Computed values

Compound, Case, Functional, Transition level above valence band (+1/0) [eV], Transition level below conduction band (+1/0) [eV], Transition level above valence band (0/-1) [eV], Transition level below conduction band (0/-1) [eV]
low quartz (silicon dioxide), As substituting for Si (AsSi), hybrid DFT (HSE06), 4.30, 3.51, 4.46, 3.35